DFT results

When an O vacancy with added F near the interface of monoclinic HfO2(001) on amorphous SiO2 (0.2 Å into the monoclinic HfO2 from interface 1) is calculated with HSE06 (remark: one site in one model; a metastable level; the defect moves or rebonds away from this site; includes a wider rearrangement of the stack; its depth differs with its charge; this method missed its lab check), the transition level above valence band of monoclinic HfO2 (+1/0) is 4.41 eV and the transition level above valence band of monoclinic HfO2 (0/-1) is 4.39 eV.